{"formula": "non-crystalline InGaZnO4 formed by cooling at 270 kelvin per picosecond", "case": "In atom (with a share of the trapped electrons; neighbours O at 2.15, 2.20, 2.20, 2.21 and 2.56 Å; nearest metal In at 2.80 Å; 4.25 Å from the defect) at interstitial H (charge -1; as a hydroxyl; nearest metals Ga at 2.3 Å, Ga at 2.8 Å, In at 3.3 Å, In at 3.3 Å and In at 3.6 Å)", "xc": "LAK ΔSCF on r2SCAN geometries", "remark": "not checked against measurements; a learned potential made the glass; metals trap two of the electrons, and in HSE06 such forms are almost never as stable as charge +1; without the cell's charged background, about 0.2 eV higher per unit of positive charge", "core-level In 3d binding-energy shift (relative to its element's mean in the defect-free film) [eV]": -0.36}